Calculated properties

- a-HfO₂ with a surface OH coverage of 6.7 per nm², reaction O-H* + HfCl4 → O-HfCl3* + HCl at a full inhibitor layer of dichlorodimethylsilane (bound by SiMe2Cl2 + H* → SiC2H6Cl* + HCl; 3.3 per nm²), 1.19 nm² cell, gas at 10 Pa: transition-state theory on rev-vdW-DF2//r²SCAN+rVV10 (remark: not checked against measurements; one patch of a glass that a learned potential made; with estimated vibrations) log10(net TOF / s⁻¹) at 150 °C, without competing reactions -18.9, log10(net TOF / s⁻¹) at 250 °C, without competing reactions -15.5, log10(net TOF / s⁻¹) at 350 °C, without competing reactions -13.2
- pristine (100) surface of TiN, reaction Mo(cht)(CO)3 → C10H7MoO3* + H* (by C-H scission, on the surface's metal atoms; Mo(cht)(CO)3 = tricarbonyl(cycloheptatriene)molybdenum) at a full inhibitor layer of trimethoxy(propyl)silane (bound by Si(nPr)(OMe)3 → SiC5H13O2* + CH3O*; 1.7 per nm²), 1.78 nm² cell, gas at 10 Pa: transition-state theory on r²SCAN+rVV10 (remark: not checked against measurements; an unconfirmed saddle; assumes that the H is carried off; with estimated vibrations) log10(net TOF / s⁻¹) at 150 °C, without competing reactions -13.5, log10(net TOF / s⁻¹) at 250 °C, without competing reactions -11.5, log10(net TOF / s⁻¹) at 350 °C, without competing reactions -10.2
- bare W(110), reaction Mo(cht)(CO)3 → Mo(cht)(CO)2* + CO* (Mo(cht)(CO)3 = tricarbonyl(cycloheptatriene)molybdenum) at a full inhibitor layer of butanal (bound by butanal → C4H7O* + ½ H2; 4.0 per nm²), less one molecule per cell,, 1.48 nm² cell, gas at 10 Pa: transition-state theory on optB88-vdW//r²SCAN+rVV10 (remark: not checked against measurements; a higher saddle may lie on the way; from a constrained structure, not a true saddle; the inhibitors move aside, over an unknown barrier; with estimated vibrations) activation energy of the reaction from the adsorbed state, from the local Arrhenius slope at 250 °C 0.66 eV, common logarithm of the forward reaction rate coefficient (per second, from the adsorbed state) at 250 °C 7.1, base-10 logarithm of the per-site forward rate in s⁻¹ at 250 °C, assuming no reverse reaction 4.1
- bare Ru(0001) surface, reaction C4H10N* + H2 → BuNH2 + H* at a full inhibitor layer of butylamine (bound by BuNH2 → C4H10N* + ½ H2; 2.5 per nm²), 1.57 nm² cell, gas at 10 Pa: transition-state theory on r²SCAN+rVV10 (remark: this method missed its lab check on layers' densities and losses; a lower path may exist; the loss may only thin the layer) log10(net TOF / s⁻¹) at 150 °C, without competing reactions 0.0, log10(net TOF / s⁻¹) at 250 °C, without competing reactions 1.3, log10(net TOF / s⁻¹) at 350 °C, without competing reactions 1.7, log10(net TOF / s⁻¹) at 450 °C, without competing reactions 2.0
- amorphous Si3N4 with 4.3 F and 4.3 NH per nm², reaction N-H* + Mo(PhEt)2 → N-Mo(PhEt)(PhEt·H)* (Mo(PhEt)2 = bis(ethylbenzene)molybdenum), 1.16 nm² cell: ωB97M-V//r²SCAN+rVV10 (remark: r2SCAN+rVV10 missed its lab check on barriers; a lower path may exist; a structure isn't fully relaxed; its edge-sharing tetrahedra may be unusually reactive; one patch of a glass that a learned potential made; the slab has a lower form) ΔE‡ relative to the separated reactants 1.26 eV
- Cu2O(100) with 5.6 bridging OH per nm² (a model of copper's native oxide), carrying the product of Ru(cymene)(chd) → C16H21Ru* + H* (by C-H scission, and then H2O leaves to the gas, taking the surface's OH with it), reaction Ru(cymene)(C6H7)* + H2 → Ru(C6H7)(H2)* + cymene (with the co-reactant's H-H bond parted), 1.43 nm² cell, gas at 10 Pa: transition-state theory on r²SCAN+rVV10 (remark: not checked against measurements; a lower path may exist; crowded by its periodic images; from a constrained structure, not a true saddle; the precursor's own reaction is doubtful; with estimated vibrations) activation energy of the reaction from the adsorbed state, from the local Arrhenius slope at 250 °C 1.63 eV, base-10 logarithm of the Arrhenius A factor for reaction from the adsorbed precursor state in s⁻¹ at 250 °C 12.5, common logarithm of the forward reaction rate coefficient (per second, from the adsorbed state) at 250 °C -3.3
- bare Cu(111), reaction Ru(EtCp)2 → C14H17Ru* + H* (by C-H scission; Ru(EtCp)2 = bis(ethylcyclopentadienyl)ruthenium) at a full inhibitor layer of (dimethylamino)dimethyl(octyl)silane (bound by SiMe2(nOct)(NMe2) → SiC12H28N* + ½ H2; 1.3 per nm²), less one molecule per cell,, 1.48 nm² cell, gas at 10 Pa: transition-state theory on r²SCAN+rVV10 (remark: not checked against measurements; with estimated vibrations) activation energy of the reaction from the adsorbed state, from the local Arrhenius slope at 250 °C 1.27 eV, base-10 logarithm of the Arrhenius A factor for reaction from the adsorbed precursor state in s⁻¹ at 250 °C 13.9, common logarithm of the forward reaction rate coefficient (per second, from the adsorbed state) at 250 °C 1.6, log10(k_−1/s⁻¹) for the reverse step at 250 °C 2.2, log10 γ (γ = reaction probability per collision) at 250 °C -4.5
- amorphous SiO2 with 4.1 OH per nm², reaction O-[C10H23Si]* + Hf(NMe2)4 → O-Hf(NMe2)3* + [C10H23Si]NMe2 (Hf(NMe2)4 = tetrakis(dimethylamido)hafnium) at a full inhibitor layer of (dimethylamino)dimethyl(octyl)silane (bound by SiMe2(nOct)(NMe2) + H* → SiC10H23* + C2H7N; 2.8 per nm²), 1.45 nm² cell, gas at 10 Pa: transition-state theory on rev-vdW-DF2//r²SCAN+rVV10 (remark: not checked against measurements; one patch of a glass that a learned potential made; the slab has a lower form; with estimated vibrations) common logarithm of the forward reaction rate coefficient (per second, from the adsorbed state) at 250 °C -19.9
- Si₀.₅Ge₀.₅(100) with Si–Ge dimers each carrying OH on the Si and H on the Ge, the OH alternating sides along the row, reaction Ge-H* + MoO2Cl2 → Ge-MoO2Cl* + HCl, 1.22 nm² cell, gas at 10 Pa: transition-state theory on HSE06-D3(BJ)//r²SCAN+rVV10 (remark: r2SCAN+rVV10 missed its lab check on sticking probabilities; a lower path may exist; a lower, reacted state exists; one random arrangement of the alloy; with estimated vibrations) common logarithm of the forward reaction rate coefficient (per second, from the adsorbed state) at 250 °C 2.8
- bare Mo(110), reaction [C4H9S]* + Al(iBu)3 → iBu* + [C4H9S]Al(iBu)2 (Al(iBu)3 = triisobutylaluminium) at a full inhibitor layer of butanethiol (bound by BuSH → C4H9S* + ½ H2; 5.9 per nm²), less one molecule per cell,, 1.54 nm² cell, gas at 10 Pa: transition-state theory on rev-vdW-DF2//r²SCAN+rVV10 (remark: not checked against measurements; a structure isn't fully relaxed; from a constrained structure, not a true saddle; with estimated vibrations) common logarithm of the forward reaction rate coefficient (per second, from the adsorbed state) at 250 °C -30.1